Simulation summary

When Nb2WVO8 in C2/m (biaxial ε∥ = +1.6%, (100) plane) is calculated with DFT (PBE) (remark: not the ground state), the electronic density of states near the Fermi level (within about 0.4 eV) is 0.568 states/eV per atom, the spin polarization P close to the Fermi level is 11.75 %, the largest local spin magnetic moment μ_spin is 1.569 μ_B, the strain energy per atom is 3.704 meV/atom and the ⟨σ∥⟩ (tension positive) is 3.227 GPa.

We ran DFT-LDA on 1T-TiTe2 in P-3m1 and found that its electronic density of states near the Fermi level (within about 0.2 eV) is 0.489 states/eV per atom and its mean carrier speed at the Fermi energy is 4.292 10⁵ m/s.